Computed values

formula; space group; case; theory; remark; net spin moment [μB/atom]
PtNi₅ intermetallic; P6̄m2, No. 187; biaxially strained by +0.75% in the (0001) plane; MS-B86bl; doubtful: the cell isn't fully relaxed; 0.7